DFT results

GGA-PBE gives TiInO3 (space group R3c) (remark: doubtful: the cell and its end members may not have kept one structure) an energy of mixing ΔE_mix (reference states: In2O3 and Ti2O3, both in space group R-3c) of 89.43 meV/atom.